Calculations on Na$_4$PuO$_4$(OH)$_3$·2H$_2$O in P$\bar{1}$ with r2SCAN yield an O–H nearest-neighbor distance of 0.97 Å, a Pu–O nearest-neighbor distance of 1.87 Å and a Na–O nearest-neighbor distance of 2.31 Å.
Calculations on Fe$_4$SrBaO$_8$ in Imm2 with r2SCAN+U yield a formation energy of -2.17 eV/atom.
Calculations on SrAu2 in I41/amd with r2SCAN yield an Au 5d orbital occupancy per atom of 9.8 and a DOS-weighted average of E − E$_F$ over occupied Au 5d states of -4.49 eV.
With r2SCAN+rVV10, we obtain for La6ZnBi2 in P-62m a mean atoms-in-molecules (AIM) basin volume for La of 30.4 Å3, a mean atoms-in-molecules (AIM) basin volume for Zn of 31.5 Å3 and a mean atoms-in-molecules (AIM) basin volume for Bi of 44.0 Å3.